BaSr2Te3 (P-3m1, no. 164) (temperature: 600 K) was studied in r2SCAN+rVV10, where its frequency below which phonons contribute 50% of κ_L in 100 nm grains equals 58 cm^-1 and its frequency below which phonons contribute 90% of κ_L in 100 nm grains equals 90 cm^-1.

Within r2SCAN+U, Ca2W3O8 (Cm, no. 8) (temperature: 600 K) is found to have a frequency below which phonons contribute 50% of κ_L in 100 nm grains of 70 cm^-1 and a frequency below which phonons contribute 90% of κ_L in 100 nm grains of 174 cm^-1.

Within r2SCAN+rVV10, ordered BaSe0.2S0.8 (Immm, no. 71) (temperature: 600 K) is found to have a frequency below which phonons contribute 50% of κ_L in 100 nm grains of 51 cm^-1 and a frequency below which phonons contribute 90% of κ_L in 100 nm grains of 101 cm^-1.

MnHfO4 (P2/c, no. 13) (temperature: 600 K) was studied in r2SCAN+U, where its frequency below which phonons contribute 50% of κ_L in 100 nm grains equals 120 cm^-1 and its frequency below which phonons contribute 90% of κ_L in 100 nm grains equals 504 cm^-1.

Within r2SCAN+U, MgCoCr4O8 (I-4m2, no. 119) (temperature: 300 K) is found to have a frequency below which phonons contribute 50% of κ_L in 100 nm grains of 123 cm^-1 and a frequency below which phonons contribute 90% of κ_L in 100 nm grains of 275 cm^-1.

Within DFT (r2SCAN), IrO2F (Cc, no. 9) (temperature: 600 K) is found to have a frequency below which phonons contribute 50% of κ_L in 100 nm grains of 82 cm^-1 and a frequency below which phonons contribute 90% of κ_L in 100 nm grains of 171 cm^-1.

Ca4PtO6 (R-3c, no. 167) (temperature: 300 K) was studied in DFT (r2SCAN), where its frequency below which phonons contribute 50% of κ_L in 100 nm grains equals 87 cm^-1 and its frequency below which phonons contribute 90% of κ_L in 100 nm grains equals 277 cm^-1.

Ga2S3 (I41md, no. 109) (temperature: 300 K) was studied in r2SCAN+rVV10, where its frequency below which phonons contribute 50% of κ_L in 100 nm grains equals 52 cm^-1 and its frequency below which phonons contribute 90% of κ_L in 100 nm grains equals 174 cm^-1.

6H-Ba3EuRu2O9 (temperature: 300 K) was studied in DFT (r2SCAN), where its frequency below which phonons contribute 50% of κ_L in 100 nm grains equals 67 cm^-1 and its frequency below which phonons contribute 90% of κ_L in 100 nm grains equals 246 cm^-1.

Within DFT (r2SCAN), Y4C7 (P21/c, no. 14) (temperature: 300 K) is found to have a frequency below which phonons contribute 50% of κ_L in 100 nm grains of 88 cm^-1 and a frequency below which phonons contribute 90% of κ_L in 100 nm grains of 211 cm^-1.

ordered Cd0.5Zn0.5GeAs2 (I-4, no. 82) (temperature: 300 K) was studied in DFT (r2SCAN), where its frequency below which phonons contribute 50% of κ_L in 100 nm grains equals 63 cm^-1 and its frequency below which phonons contribute 90% of κ_L in 100 nm grains equals 130 cm^-1.

Within DFT (r2SCAN), LiGaGeO4 (R-3, no. 148) (temperature: 600 K) is found to have a frequency below which phonons contribute 50% of κ_L in 100 nm grains of 55 cm^-1 and a frequency below which phonons contribute 90% of κ_L in 100 nm grains of 170 cm^-1.

Na2MgCl4 (Pbam, no. 55) (temperature: 300 K) was studied in DFT (r2SCAN), where its frequency below which phonons contribute 50% of κ_L in 100 nm grains equals 68 cm^-1 and its frequency below which phonons contribute 90% of κ_L in 100 nm grains equals 198 cm^-1.

Zn2TaN3 (Cmc21, no. 36) (temperature: 600 K) was studied in DFT (r2SCAN), where its frequency below which phonons contribute 50% of κ_L in 100 nm grains equals 79 cm^-1 and its frequency below which phonons contribute 90% of κ_L in 100 nm grains equals 170 cm^-1.

half-Heusler TaFeSb (F-43m) (at 600 K) was studied in DFT (r2SCAN), where its frequency below which phonons contribute 50% of κ_L in 100 nm grains equals 106 cm^-1 and its frequency below which phonons contribute 90% of κ_L in 100 nm grains equals 180 cm^-1.

Within r2SCAN+U, DyFeO3 orthoferrite (temperature: 300 K) is found to have a frequency below which phonons contribute 50% of κ_L in 100 nm grains of 76 cm^-1 and a frequency below which phonons contribute 90% of κ_L in 100 nm grains of 294 cm^-1.

GaAsO4 (I41md, no. 109) (temperature: 300 K) was studied in DFT (r2SCAN), where its frequency below which phonons contribute 50% of κ_L in 100 nm grains equals 136 cm^-1 and its frequency below which phonons contribute 90% of κ_L in 100 nm grains equals 312 cm^-1.

Mg2Al2Se4S (P-3m1, no. 164) (temperature: 600 K) was studied in r2SCAN+rVV10, where its frequency below which phonons contribute 50% of κ_L in 100 nm grains equals 80 cm^-1 and its frequency below which phonons contribute 90% of κ_L in 100 nm grains equals 139 cm^-1.

Within DFT (r2SCAN), InRuO4 (P21/c) (at 600 K) is found to have a frequency below which phonons contribute 50% of κ_L in 100 nm grains of 88 cm^-1 and a frequency below which phonons contribute 90% of κ_L in 100 nm grains of 253 cm^-1.

Within r2SCAN+rVV10, MgGa2Te4 (R-3m, no. 166) (temperature: 300 K) is found to have a frequency below which phonons contribute 50% of κ_L in 100 nm grains of 50 cm^-1 and a frequency below which phonons contribute 90% of κ_L in 100 nm grains of 81 cm^-1.

Within DFT (r2SCAN), AlVMoO7 (Pnma, no. 62) (temperature: 600 K) is found to have a frequency below which phonons contribute 50% of κ_L in 100 nm grains of 96 cm^-1 and a frequency below which phonons contribute 90% of κ_L in 100 nm grains of 618 cm^-1.

Bi2AsS2 (C2/m) (at 600 K) was studied in r2SCAN+rVV10, where its frequency below which phonons contribute 50% of κ_L in 100 nm grains equals 37 cm^-1 and its frequency below which phonons contribute 90% of κ_L in 100 nm grains equals 82 cm^-1.

KPrO2 (R-3m, no. 166) (temperature: 600 K) was studied in DFT (r2SCAN), where its frequency below which phonons contribute 50% of κ_L in 100 nm grains equals 89 cm^-1 and its frequency below which phonons contribute 90% of κ_L in 100 nm grains equals 244 cm^-1.

Within DFT (r2SCAN), NaCaSiO3(OH) (P21, no. 4) (temperature: 300 K) is found to have a frequency below which phonons contribute 50% of κ_L in 100 nm grains of 106 cm^-1 and a frequency below which phonons contribute 90% of κ_L in 100 nm grains of 286 cm^-1.

Within DFT (r2SCAN), PbFCl-type CaHCl (P4/nmm, no. 129) (temperature: 600 K) is found to have a frequency below which phonons contribute 50% of κ_L in 100 nm grains of 124 cm^-1 and a frequency below which phonons contribute 90% of κ_L in 100 nm grains of 197 cm^-1.

Within r2SCAN+U, Ca2NiCoSi4O12 (C2, no. 5) (temperature: 600 K) is found to have a frequency below which phonons contribute 50% of κ_L in 100 nm grains of 112 cm^-1 and a frequency below which phonons contribute 90% of κ_L in 100 nm grains of 456 cm^-1.

CdIn4As4S (R3m) (at 600 K) was studied in r2SCAN+rVV10, where its frequency below which phonons contribute 50% of κ_L in 100 nm grains equals 46 cm^-1 and its frequency below which phonons contribute 90% of κ_L in 100 nm grains equals 103 cm^-1.

Within r2SCAN+U, ZrVO4 (C2/m, no. 12) (temperature: 600 K) is found to have a frequency below which phonons contribute 50% of κ_L in 100 nm grains of 82 cm^-1 and a frequency below which phonons contribute 90% of κ_L in 100 nm grains of 470 cm^-1.

Sr2LaTaN4 (Pmn21) (at 600 K) was studied in DFT (r2SCAN), where its frequency below which phonons contribute 50% of κ_L in 100 nm grains equals 59 cm^-1 and its frequency below which phonons contribute 90% of κ_L in 100 nm grains equals 142 cm^-1.

Within DFT (r2SCAN), Ca3GeO (Pnma, no. 62) (temperature: 300 K) is found to have a frequency below which phonons contribute 50% of κ_L in 100 nm grains of 106 cm^-1 and a frequency below which phonons contribute 90% of κ_L in 100 nm grains of 307 cm^-1.

Within DFT (r2SCAN), ZnTi(BO3)2 (P21/c, no. 14) (temperature: 600 K) is found to have a frequency below which phonons contribute 50% of κ_L in 100 nm grains of 123 cm^-1 and a frequency below which phonons contribute 90% of κ_L in 100 nm grains of 527 cm^-1.

Within r2SCAN+U, Ca3MgMnO6 (R-3c, no. 167) (temperature: 600 K) is found to have a frequency below which phonons contribute 50% of κ_L in 100 nm grains of 115 cm^-1 and a frequency below which phonons contribute 90% of κ_L in 100 nm grains of 380 cm^-1.